Simulation summary

Task: estimate the r2SCAN result for LaTiSi [P4/nmm, No. 129].
Answer: ρ × λ (worst axis) 45.1 ×10⁻¹⁶ Ω m²

Task: estimate the r2SCAN result for IrZn2Al [I4/mmm].
Answer: ρ × λ (worst axis) 19.8 ×10⁻¹⁶ Ω m²